RPBE gives ZrWGe2Si2 in C2 (on the lattice of TiWGe2Si2) a calculated bandgap of 0.0 eV.